Simulation summary

We ran GGA-PBE on HfSi5N8 [Pm] and found that its electron effective mass is 0.94 m_e.

We ran SCAN on ordered W<sub>0.25</sub>Mo<sub>0.75</sub>S<sub>0.75</sub>Te<sub>1.25</sub> [Cm] (+3.6% [010]/[001] shear strain) and found that its electron effective mass is 0.61 m_e.

When Al<sub>3</sub>ScO<sub>6</sub> [R3] (cell parameters taken from ScGa<sub>3</sub>O<sub>6</sub>) is calculated with GGA-PBE, the electron effective mass is 0.53 m_e.

We ran rev-vdW-DF2 on rhombohedral CrBr<sub>3</sub> ((0001) in-plane biaxial strain of -1%) (remark: doubtful) and found that its electron effective mass is 1.68 m_e.

We ran GGA-PBEsol on a sheet of TeI (+1.5% biaxial strain in its plane) and found that its electron effective mass is 0.21 m_e.

When ordered Cd<sub>0.4</sub>Zn<sub>0.6</sub>Se<sub>0.8</sub>Te<sub>0.2</sub> [Imm2] ((001) in-plane biaxial strain of +3%) is calculated with revPBE, the electron effective mass is 0.07 m_e.

When MgGeO<sub>3</sub> [P4mm] (P = 1.5 GPa) is calculated with PBE+D3(BJ), the electron effective mass is 0.24 m_e.

We ran GGA-PBE on Mg<sub>2</sub>BVO<sub>6</sub> [R3] (uniaxial strain ε = -4.5% along [11-20]) and found that its electron effective mass is 3.25 m_e.

When LuCsS<sub>2</sub>O<sub>8</sub> [C2/m] is calculated with GGA-PBE, the electron effective mass is 0.55 m_e.

When NbLuP<sub>2</sub>I<sub>2</sub> [Pm] ((100) in-plane biaxial strain of +1.5%) is calculated with PBE+D3(BJ) (remark: doubtful), the electron effective mass is 1.18 m_e.

We ran mBJ on AlGa<sub>2</sub>P<sub>2</sub>As [P3m1] and found that its electron effective mass is 0.19 m_e.

We ran GFN1-xTB (tight binding) on WMoSe4 [P-6m2] (+0.5% biaxial strain in the (0001) plane) and found that its electron effective mass is 1.02 m_e.

We ran r²SCAN+rVV10 on Pb3ZrTi2O9 [Cmmm] (at 4 GPa) and found that its electron effective mass is 0.73 m_e.

We ran GGA-PBEsol on beta-quartz SiO<sub>2</sub> ((10-10) in-plane biaxial strain of +1.6%) and found that its electron effective mass is 0.52 m_e. In the lab, SiO2 (amorphous) shows an electron mass of 0.5 m_e (film, tunnelling effective mass, thermally grown thin oxide, Fowler-Nordheim tunnelling).

We ran LDA on a nanosheet of ZrSSe (in-plane strain: +3%, biaxial) and found that its electron effective mass is 0.50 m_e.

When CsI [Pm-3m] (on the lattice of TlI) is calculated with r²SCAN, the electron effective mass is 0.42 m_e. Experiment gives unstrained CsI (CsCl type, Pm-3m) an electron mass of 0.96 m_e (polaron mass).

We ran r²SCAN on V2O5 [P21/c] and found that its electron effective mass is 1.04 m_e.

We ran rSCAN on VNbO<sub>5</sub> [Cm] ((001) in-plane biaxial strain of -1.6%) and found that its electron effective mass is 1.51 m_e.

When HfZnO<sub>3</sub> [Cm] is calculated with GGA-PBE, the electron effective mass is 0.37 m_e.

We ran rev-vdW-DF2 on a nanosheet of GeSb<sub>2</sub>Te<sub>4</sub> (remark: doubtful) and found that its electron effective mass is 0.09 m_e.

When Ga<sub>3</sub>B<sub>3</sub>N<sub>5</sub>As [Cm] (uniaxial strain ε = +1.6% along [100]) is calculated with GGA-PBEsol, the electron effective mass is 0.39 m_e.

We ran GGA-PBE on ZnGaScO<sub>4</sub> [R3m] and found that its electron effective mass is 0.33 m_e.

We ran GGA-PBEsol on CdZnSb<sub>2</sub>O<sub>7</sub> [Imma] and found that its electron effective mass is 0.19 m_e.

We ran LDA on rutile GeO<sub>2</sub> (+2% axial strain along [001] at fixed cross-section) and found that its electron effective mass is 0.21 m_e.

When ordered Ge<sub>0.25</sub>Si<sub>0.75</sub>O<sub>2</sub> [C2] ((001) in-plane biaxial strain of +2.4%) is calculated with r²SCAN, the electron effective mass is 0.59 m_e.

When MgCdZn4O6 [P3m1] is calculated with GGA-PBE, the electron effective mass is 0.15 m_e.

When a nanosheet of Sb<sub>2</sub>Se<sub>3</sub> is calculated with GGA-PBE, the electron effective mass is 0.14 m_e.

When ordered Ga<sub>0.25</sub>Al<sub>0.75</sub>N [Cm] ((001) in-plane biaxial strain of -1.5%) is calculated with GGA-PBEsol, the electron effective mass is 0.28 m_e.

We ran r²SCAN on VTa<sub>3</sub>O<sub>10</sub> [Amm2] (+1.5% [001]/[100] shear strain) (remark: doubtful) and found that its electron effective mass is 1.74 m_e.

When MgZnO2 [R-3m] (+2% biaxial strain in the (0001) plane, other dimensions held) is calculated with mBJ, the electron effective mass is 0.38 m_e.

We ran GGA-PBEsol on Fe<sub>2</sub>SrP<sub>4</sub>O<sub>14</sub> [P-1] ((001) in-plane biaxial strain of -1.5%) (remark: not the ground state; doubtful) and found that its electron effective mass is 6.53 m_e.

When a sheet of GeSe (+0.75% uniaxial strain along a shortest lattice vector) is calculated with GGA-PBEsol, the electron effective mass is 0.20 m_e.